Calculated properties

- amorphous In-Ga-Zn-O (In:Ga:Zn = 1:4:1), Ga atom (bonded to 4 O at 1.81 to 1.89 Å) (the higher in coupling of 2 such), sample 2, generated by quenching, no defect introduced: r²SCAN with semicore states (remark: such values missed their lab check; a learned potential made the glass) C_Q(⁷¹Ga) 14.2 MHz
- interface between Si$_{2}$N$_{2}$O and Si(001), Si dangling bond (backed by three Si, a centre of the Pb family) near the interface, located in Si, interface 1 at a distance of 0.9 Å: HSE (remark: one site in one model; this method missed its lab check) Fermi contact coupling of 29Si at the atom carrying the most spin, charge state 0 -267.2 MHz
- Nb adatom on Al/Nb-terminated D022 Al3Nb(112), ideal bulk-truncated surface: r²SCAN (remark: not checked against measurements; its lowest form is Nb on Al's site plus Al adatom; uses lower magnetic states in which it wasn't relaxed) E$_{f}$^eff at 300 °C (relative to stoichiometric bulk) 2.33 eV
- interstitial H in amorphous In-Ga-Zn oxide (In:Ga:Zn = 2:1:2), 161-atom sample no. 2: HSE06 + transition-state theory with r²SCAN prefactors (remark: a learned potential made the glass; the activation energy is too high, to judge by measurements) lg(D / cm² s⁻¹) at 100 °C for q = +1 -21.2, lg(D / cm² s⁻¹) at 200 °C for q = +1 -16.9, lg(D / cm² s⁻¹) at 300 °C for q = +1 -14.1, lg(D / cm² s⁻¹) at 400 °C for q = +1 -12.1
- pristine (001) facet of C54-type TiSi$_{2}$, surface Ti atom (bonded to 8 Si, and to F of the adsorbate; 0.1 Å above the adsorbate-free surface's top heavy atom) beside intact adsorbed SiF4, surface concentration Γ = 0.64 nm⁻²: r²SCAN on r²SCAN+rVV10 geometries (remark: the thin slab distorts; the surface is metastable, as it has a lower form; a bond of the surface opens) ground-state Bader charge of Ti 1.37 e, q$_{Bader}$(Ti) with the core hole (hole charge included) 0.98 e
- amorphous Ga-Zn mixed oxide with a molar Ga-to-Zn ratio of 1:2, H atom (of a hydroxyl; nearest O at 0.970 and 2.01 Å; its O has Zn at 1.93 Å (which has 4 O), Zn at 2.01 Å (4 O)) at interstitial H (charge +1; as a hydroxyl; nearest metals Zn at 2.5 Å, Zn at 2.7 Å, Zn at 2.8 Å, Ga at 2.8 Å and Ga at 3.1 Å): r²SCAN (remark: such values missed their lab check, which had only other elements; a learned potential made the glass; includes a lasting rearrangement of the glass) ²H C_Q 0.281 MHz, electric-field-gradient (EFG) asymmetry η 0.08
- thermal IrSi ALD on IrSi(011) (Si termination, b < a < c) with Ir(CH$_{2}$CHCH$_{2}$)$_{3}$ as the precursor and SiHCl$_{3}$ followed by H$_{2}$ as co-reactants, doses: 10 Pa for 2 s then 100 Pa for 10 s then 100 Pa for 10 s, with 5 s purges: a mean-field microkinetic model on optB88-vdW//rev-vdW-DF2 (worse than guessing on published processes) (remark: this model missed its lab check; growth from the precursor alone may be false; the model has no sink for the precursor's carbon, so any that stays limits growth; self-limited growth, off the film's composition, with solid C favoured) net Ir loading per cycle at T = 200 °C 1.9 atoms/nm², net Si loading per cycle at T = 200 °C 0.041 atoms/nm²
- isolated neutral Li–Os diatomic system, zero of energy at infinitely separated atoms, lowest electronic state obtained: scalar-relativistic r²SCAN (remark: not checked against measurements; lacks spin-orbit coupling, which matters here) interaction energy at a separation of 0.7 Å 121.4 eV, interaction energy at a separation of 0.8 Å 72.98 eV, interaction energy at a separation of 0.9 Å 44.26 eV, interaction energy at a separation of 1 Å 27.03 eV, interaction energy at a separation of 1.1 Å 16.75 eV, interaction energy at a separation of 1.2 Å 10.69 eV
- Si(110) covered by a monolayer of hydrogen (one atom bound to each uppermost Si), reaction SnCl4 → SnCl3* + Cl* (opening one of the surface's Si-Si bonds), surface cell area 1.25 nm²: rev-vdW-DF2//r²SCAN+rVV10 (remark: r2SCAN+rVV10 missed its lab check on barriers; a lower path may exist) E$_{a}$ from the adsorbed state 2.00 eV, apparent activation energy relative to the separated reactants 1.66 eV
- calcium rhodium boride (Ca$_{3}$Rh$_{8}$B$_{6}$) (Fmmm, #69), relaxed using the r2SCAN functional, a the shortest axis and c the longest: LAK + Boltzmann transport with a constant mean free path (remark: the same calculation in r2SCAN missed its lab check) normal Hall coefficient at 295 K (low field along a, negative for n-type conduction) 8.47 ×10⁻¹⁰ m³/C, ordinary Hall effect (OHE) coefficient in a weak b-axis magnetic field at 295 K (negative for electrons) 0.777 ×10⁻¹⁰ m³/C, weak-field ordinary Hall constant at 295 K for a c-axis field (positive if hole-like) 1.33 ×10⁻¹⁰ m³/C, ordinary Hall coefficient R$_{0}$ in the weak-field limit at 295 K, averaged over directions (negative for electron-like carriers) 3.52 ×10⁻¹⁰ m³/C
- SiO2, recoiling O atom, α-quartz structure, bonded to 2 Si, 180-atom cell at 0 K, kicked about 3° off [0001], 68° from pointing at a bonded neighbour, on a line that passes 1.2 Å from the O atom 3.0 Å ahead, one trajectory after a recoil of 14.3 eV: RPBE on r²SCAN geometries (remark: not checked against measurements) total formation energy of the relaxed residual defects 7.67 eV
- SiBr$_{2}$CH$_{3}$(a) → SiBrCH$_{3}$(a) + Br(a) on the Si-terminated (112) face of the tetragonal polymorph of WSi$_{2}$: r²SCAN+rVV10//rev-vdW-DF2 (remark: the same calculation in rev-vdW-DF2 missed its lab check; no saddle, as the path falls straight to the products) energy barrier of the proposed pathway from the adsorbed reactant 0.37 eV
- amorphous In-Ga-Zn-O (In:Ga:Zn = 2:2:1), O atom (bonded to 1 In and 2 Ga; 2.86 Å from the defect) at interstitial H (charge +1; as a hydroxyl; nearest metals Ga at 2.3 Å, Ga at 2.5 Å, Ga at 2.5 Å, In at 2.6 Å and Zn at 3.0 Å): HSE06 on r²SCAN geometries (remark: such values missed their lab check; a learned potential made the glass) nuclear quadrupole coupling constant C_Q of ¹⁷O 5.55 MHz
- the gas-phase dissociative electron attachment e⁻ + MeSO3H → CH3SO2 + OH⁻, parent molecule: methanesulfonic acid: ωB97M-V//ωB97X-D3(BJ) (remark: not checked against measurements) thermodynamic energy threshold E$_{thr}$ at 0 K 2.05 eV
- HfCp(NMe2)3 adsorbed on amorphous HfO2 with 6.7 OH per nm², adsorbed as the whole molecule, 0.84 per square nanometre: rev-vdW-DF2//r²SCAN+rVV10 (remark: not checked against measurements; one small patch, and a learned potential made the glass; at best metastable, as a reacted form is lower in r2SCAN+rVV10; a bond of the surface opens) adsorbate binding energy E$_{b}$ (more negative = stronger binding) -1.25 eV
- gaseous OsS3⁻, doublet, anion of: osmium trisulfide: ωB97X-D3(BJ) q$_{Hirshfeld}$(Os) 0.01 e, minimum Hirshfeld charge on a single S atom -0.36 e, max. Hirshfeld charge on one S atom -0.29 e, Hirshfeld spin density on Os 0.49, minimum S atomic spin population (Hirshfeld) -0.11, maximum Hirshfeld net spin (α − β) at any one sulfur centre 0.31
- CH$_{3}$CH$_{2}$C(C)(O)CHCC(ads) → CH$_{3}$CH$_{2}$C(C)O(ads) + CHCC(ads) on Ru(10$\bar{1}$5): harmonic transition-state theory on RPBE//rev-vdW-DF2 log10 of the forward rate coefficient in s⁻¹ at 200 °C 4.8, log10 of the forward rate coefficient in s⁻¹ at 300 °C 6.4, log10 of the forward rate coefficient in s⁻¹ at 400 °C 7.5, log10 of the reverse rate constant in s⁻¹ at 300 °C, per site at unit coverages 0.2
- amorphous In-Ga-Zn-O (In:Ga:Zn = 1:1:2), O atom (bonded to 1 In, 1 Ga and 1 Zn; 1.62 Å from the defect) at interstitial H (charge -1; as a hydroxyl; nearest metals Zn at 2.3 Å, Zn at 2.3 Å, Ga at 2.5 Å, Ga at 2.8 Å and In at 3.0 Å): r²SCAN (remark: not checked against measurements; a learned potential made the glass; metals trap two of the electrons, and in HSE06 such forms are almost never as stable as charge +1; without the cell's charged background, about 0.2 eV higher per unit of positive charge; with the core hole its sign may differ) initial-state oxygen 1s core-electron binding energy minus its mean value in the film without defects 0.15 eV, ΔE$_{B}$(O 1s, initial state) with respect to the same site in the defect-free cell 0.10 eV
- gaseous Hf(OSiH2OSiH2OH)(CH3O)(MeCp)(CH3): ωB97X-D3(BJ) μ 2.39 D
- SiH$_{3}$OCH(CH$_{2}$N(CH$_{3}$)$_{2}$)(CH$_{3}$) on Ni/Si-terminated NiSi(111): detailed balance with unit sticking on optB88-vdW//rev-vdW-DF2 (remark: the same calculation in rev-vdW-DF2 missed its lab check on binding energies; some starts fell apart, so it may be short-lived) log10 of the rate constant for desorption in s⁻¹ at 200 °C 5.7, log10 of the rate constant for desorption in s⁻¹ at 300 °C 7.8, log10 of the rate constant for desorption in s⁻¹ at 400 °C 9.2
- perovskite SrTiO$_{3}$ with 7 Ti replaced by Sn in a supercell of 8 formula units, unstressed P$\bar{1}$ structure, one quasi-random configuration, a ≤ b ≤ c in pseudocubic notation: r²SCAN+rVV10 (remark: this method missed its lab check; omits the quantum motion that keeps real SrTiO3 non-polar) frequency of the soft mode polarized along a 113 cm-1, soft TO mode frequency for E ∥ b 244 cm-1, soft phonon frequency for polarization along c 239 cm-1, proportion of the ionic dielectric response along a arising from the soft phonon 0.09, proportion of the ionic dielectric response along b arising from the soft phonon 0.09, relative contribution of the soft mode to the lattice dielectric constant along c 0.10
- reaction Hf(N(CH3)2)2(NH3)* → Hf(N(CH3)2)(NH3)* + N(CH3)2* on Hf/N-terminated HfN(100): harmonic transition-state theory on r²SCAN+rVV10//rev-vdW-DF2 (remark: the same calculation in rev-vdW-DF2 missed its lab check on barriers; the program warned about an electronic state; a lower minimum than the products' lies just after the saddle) log10 of the reverse rate constant in s⁻¹ at 300 °C, per site at unit coverages 8.0
- interstitial H impurity in the subsurface of Mo(321) (stepped), 8 H* per cell, areal density 14.4 nm⁻², weakest-binding one moved to its minimum-energy site 2.15–4.3 Å under the surface, other H* staying adsorbed: rev-vdW-DF2 maximal host-lattice displacement u$_{max}$ produced jointly by all H atoms in the cell 0.23 Å, host-lattice strain energy per cell due to all H atoms 0.53 eV
- bixbyite indium(III) oxide, Sn$_\text{In}$-Vac$_\text{In}$ associate, charge -2, on the In site with 6 O at 2.18 Å and the In site with 6 O at 2.13 to 2.23 Å, atom: O with 3 In at 2.04 to 2.12 Å, 2.5 Å from the defect: PBEsol ΔSCF on r²SCAN geometries (remark: such values missed their lab check) O 1s core-level shift relative to the perfect crystal -1.43 eV
- substitutional H on an O site in amorphous indium zinc oxide (In/Zn = 1/1), site average, E$_{F}$ at the conduction-band edge, referenced to ½O$_{2}$ and ½H$_{2}$: HISS (remark: a learned potential made the glass; not checked against measurements; some of its traps are shallow in r2SCAN, and may ionise in a larger cell) ΔE$_{f}$ (charge -1) 4.76 eV
- aqueous conversion of [Zn(HO2)(H2O)5]⁺ (octahedral, singlet, ligand bound by 1 O, protonated at O) to [Zn(H2O2)(OH)(H2O)4]⁺ (octahedral, singlet, ligand bound by 1 OH, protonated at O and coordinated O), balanced by liquid water; ligand, in any protonation state: peroxide: r²SCAN-D4/SMD//B3LYP-D4 with no outer waters (remark: not checked against measurements) ΔG⦵ at 25 °C 0.2 kJ mol⁻¹
- low-density amorphous InGaZnO$_{4}$ (4.75 g/cm³), O atom (bonded to 2 In and 1 Ga at 1.83 to 2.25 Å), sample 5, generated by quenching, no defect introduced: LAK on r²SCAN geometries (remark: such values missed their lab check; a learned potential made the glass) nuclear quadrupole coupling constant C_Q of ¹⁷O -3.53 MHz
- aqueous-phase reaction of HF, aided by H$_{3}$O⁺, with the silicon nitride model compound Si(NHSiH$_{3}$)(NH$_{2}$)$_{2}$-NHSiH$_{3}$ to break the Si–N bond, with 3 extra waters treated explicitly, 1 mol L⁻¹ preassembled etchant, via an associative path other than the lowest path identified: r²SCAN-D4/SMD//B3LYP-D4 (remark: this method missed its lab check; ωB97M-V's Si-N barriers are far below those from measured etch rates) activation free energy at 25 °C (largest rise from the reactants or any earlier minimum) 49.6 kJ mol⁻¹
- wurtzite AlN with Be on 25% of the cation sites and Ti on 25% of the cation sites, stress-free, one quasi-random Al24Be12Ti12N48 cell: LDA (remark: not checked against measurements) cell parameter a 3.107 Å, c 4.687 Å
- gas-phase dissociative electron attachment e⁻ + TeCl(NEtMe) → Te(NEtMe)⁻ + Cl: CCSD(T)//ωB97X-D3(BJ) (remark: not checked against measurements) thermodynamic energy threshold E$_{thr}$ at 0 K 1.03 eV
- amorphous In-Ga-Zn-O (In:Ga:Zn = 3:1:1), In atom (bonded to 5 O; 2.47 Å from the defect) at an O vacancy holding two H (charge +2; as one H on metal and a hydroxyl; the missing O was bonded to 2 In and 2 Zn; nearest metals In at 2.0 Å, Zn at 2.2 Å, In at 2.4 Å, Zn at 2.7 Å and Zn at 3.1 Å): LAK on r²SCAN geometries (remark: such values missed their lab check, which had only other elements; a learned potential made the glass) ¹¹⁵In NQCC (C_Q) -116 MHz
- layered hexagonal GaN doped with 16.7 cat% La, held flat, ε$_{xx}$ = ε$_{yy}$ = +3% referred to the wurtzite phase's (0001) plane, one SQS realization, Ga$_{40}$La$_{8}$N$_{48}$: r²SCAN+rVV10 mean Bader net atomic charge on gallium 1.63 e, mean Bader net atomic charge on lanthanum 1.87 e, mean Bader net atomic charge on nitrogen -1.67 e